Task: estimate the rev-vdW-DF2 result for the reaction O3* → O2* + O* on Rh(111) precovered with 9.9 O per nm² (1.01 nm² cell) (remark: this method missed its lab check on clean surfaces' barriers; the layer rearranges into a higher form than its reference, and a lower one may exist; the saddle has no imaginary mode on a rigid slab; the search may have missed a lower arrangement of the layer).
Answer: reverse activation barrier from the separately adsorbed products 1.53 eV